Calculated properties

r2SCAN meta-GGA run on polar Pca2₁ phase of ZrO2 with 3.12 cat.% Zn and 3.12 cat.% Mo, mechanically free, single SQS configuration Zr30ZnMoO64, uniform polarization flip, spacer layers turn polar and polar layers turn into spacers (remark: not checked against measurements; another path to the same state is lower) finished: activation barrier for ferroelectric switching = 57.1 meV per formula unit
r2SCAN meta-GGA run on indium gallium oxide (amorphous, 1 In per 1 Ga), O atom (bonded to 2 In and 1 Ga; 3.08 Å from the defect) at interstitial H (charge +1; as a hydroxyl; nearest metals Ga at 2.4 Å, In at 2.6 Å, In at 2.6 Å, In at 2.7 Å and In at 2.9 Å) (remark: such values missed their lab check; a learned potential made the glass) finished: nuclear quadrupole coupling constant C_Q of ¹⁷O = 6.07 MHz, asymmetry parameter of the nuclear quadrupole interaction = 0.21